DFT results

formula & symmetry & case & method & remark & change of volume [Å³ per solute atom] \\
\hline
hexagonal CaZnGe & #194 & single tellurium impurity atom & DFT-r2SCAN & it replaces Ge & 11.7 \\
Fe2P-type Pd2Si & - & single nickel impurity atom & DFT-r2SCAN & it replaces Pd & -4.4 \\
hexagonal Ti5Si3 & - & single platinum impurity atom & DFT-r2SCAN & it replaces Si & 3.5 \\